Calculated properties

Ta₃Mo₁₃ (space group Pm3̄m, No. 221)
functional: r2SCAN meta-GGA
remark: doubtful
density of states within about 0.4 eV of the Fermi level: 0.439 states/eV per atom
shear modulus (Hill average): 118.5 GPa
Young's modulus (Hill average): 308.8 GPa
elastic constant C11: 474.9 GPa
Poisson's ratio (Hill average): 0.303
longitudinal speed of sound in a polycrystal: 6.005 km/s

PdNi₇GeSi₇ (space group Pm, No. 6)
functional: rev-vdW-DF2
density of states within about 0.4 eV of the Fermi level: 0.295 states/eV per atom

ScIr₂In (space group P4/mmm, No. 123), neutral vacancy on the iridium sublattice, calculated in a cell of 32 atoms
functional: vdW-DF-cx
density of states within about 0.4 eV of the Fermi level: 0.298 states/eV per atom

Pt₃TiTeSe₇ (space group Cm, No. 8)
functional: HSE06+D3(BJ)
density of states within about 0.4 eV of the Fermi level: 0.073 states/eV per atom

Pt₄Zn₂SiGe (space group Pm, No. 6)
functional: DFT (PBEsol)
density of states within about 0.4 eV of the Fermi level: 0.341 states/eV per atom
energy of mixing from Pt2ZnSi and Pt2ZnGe in the P21/m structure: 7.958 meV/atom

TaCoSi (space group Pnma, No. 62), aluminum substituting for silicon, substitution level 1/8
functional: HSE06 hybrid DFT
density of states within about 0.4 eV of the Fermi level: 0.246 states/eV per atom

TaWGe (space group P31m, No. 157)
functional: rev-vdW-DF2
density of states within about 0.4 eV of the Fermi level: 0.422 states/eV per atom

HfZr₃N₂ (space group P3̄m1, No. 164), neutral vacancy on the nitrogen sublattice (next to 6 Zr), calculated in a cell of 36 atoms
functional: HSE06 hybrid DFT
density of states within about 0.4 eV of the Fermi level: 0.515 states/eV per atom

Fe2CoPtNi8 (space group P2/m), Zn substituting for Fe, 1 in 4
functional: HSE06 hybrid DFT
density of states within about 0.4 eV of the Fermi level: 0.293 states/eV per atom
spin polarisation near the Fermi level: -33.69 %
net spin moment of the cell: 27.2 μB
largest spin moment on one atom: 3.403 μB

SrCd₆ZnAg₃ (space group Amm2, No. 38)
functional: DFT (PBEsol)
density of states within about 0.4 eV of the Fermi level: 0.397 states/eV per atom
highest zone-centre vibration of the computed cell: 157.8 cm⁻¹
energy of mixing from SrCd6Zn4 and SrCd6Ag4 in the P-6m2 structure: 0.994 meV/atom

SrZn₂Al₆ (space group P4/mmm, No. 123), neutral vacancy on the strontium sublattice, calculated in a cell of 36 atoms
functional: HSE06 hybrid DFT
density of states within about 0.4 eV of the Fermi level: 0.357 states/eV per atom

Zr2AgAl (space group P4/mmm), neutral Al interstitial, 32-atom cell
functional: r2SCAN meta-GGA
density of states within about 0.4 eV of the Fermi level: 0.683 states/eV per atom

Pd₇GaAs₂ (space group I4/mmm, No. 139), neutral palladium self-interstitial, calculated in a cell of 30 atoms
functional: DFT (PBEsol)
density of states within about 0.4 eV of the Fermi level: 0.375 states/eV per atom

Zr₂ZnPd₈Ag (space group I4mm, No. 107), dopants on mutually distant sites
functional: GAM
density of states within about 0.4 eV of the Fermi level: 0.219 states/eV per atom

Cu5AlP (space group P4/mmm)
functional: r²SCAN-L
density of states within about 0.4 eV of the Fermi level: 0.306 states/eV per atom

ZrTiCu2Si4 (space group P4mm), neutral Cu-on-Zr antisite, 32-atom cell
functional: r2SCAN meta-GGA
density of states within about 0.4 eV of the Fermi level: 0.346 states/eV per atom

Pd₃AuTe₈ (space group C2/m, No. 12), neutral vacancy on the palladium sublattice (site 2 of 2), calculated in a cell of 36 atoms
functional: r2SCAN meta-GGA
density of states within about 0.4 eV of the Fermi level: 0.489 states/eV per atom

Ti₃FeN (space group Cmcm, No. 63), phosphorus substituting for nitrogen, substitution level 1/6
functional: HSE06 hybrid DFT
density of states within about 0.4 eV of the Fermi level: 0.365 states/eV per atom

D022 TaAl₃, zirconium substituting for tantalum, substitution level 1/9
functional: v2-sregTM
density of states within about 0.4 eV of the Fermi level: 0.202 states/eV per atom

Mg₂Sc₃Cu (space group P4/mmm, No. 123), lead substituting for magnesium, substitution level 1/8
functional: HSE06 hybrid DFT
density of states within about 0.4 eV of the Fermi level: 0.566 states/eV per atom

YRuZn₂ (space group I4/mmm, No. 139), mercury substituting for zinc, substitution level 1/16
functional: r²SCAN+SOC
density of states within about 0.4 eV of the Fermi level: 0.358 states/eV per atom

V₆WGe (space group Pm3̄, No. 200), zirconium substituting for tungsten, substitution level 1/4
functional: DFT (PBEsol)
density of states within about 0.4 eV of the Fermi level: 0.972 states/eV per atom

Sr₆PdZn (space group P3̄1c, No. 163)
functional: r2SCAN meta-GGA
density of states within about 0.4 eV of the Fermi level: 0.883 states/eV per atom

Co₄NiCu (space group R3, No. 146), neutral interstitial carbon, calculated in a cell of 24 atoms
functional: DFT (PBEsol)
density of states within about 0.4 eV of the Fermi level: 1.047 states/eV per atom
spin polarisation near the Fermi level: -61.23 %
largest spin moment on one atom: 1.687 μB